Calculated properties

Formula & Symmetry & System & Method & Remark & Result \\
\hline
Mg$_3$Cu$_2$As$_2$Te & P4/mmm & Bi replacing Te (BiTe), 1 in 4 & PBEsol & - & lattice constant a 4.011 Å; c lattice constant 9.352 Å; average nearest-neighbor distance at the 6-coordinate dopant site 2.816 Å; relative change in mean atomic volume 0.554 % \\
TiNiGe & Pnma & neutral Ni vacancy (VNi), 24-atom cell, from the pure elements & vdW-DF2 & doubtful: it includes the strain energy of another functional's geometry & energy of formation 0.52 eV \\
Ga$_4$NAs$_2$Sb & Pmm2 & Cd replacing Ga (CdGa) (next to 2 N), 1 in 16 & PBEsol & - & electronic density of states near the Fermi level (within about 0.4 eV) 0.074 states/eV per atom \\
PtCo$_2$Si$_6$ & Immm & (0 0 1) slab, 17.3 Å film & vdW-DF-cx & doubtful: it includes the strain energy of another functional's geometry & specific surface energy 2.13 J/m² \\